Calculated properties

CrLi2Se4V (P2/m) by r2SCAN meta-GGA -> volume per atom 18.7 A^3/atom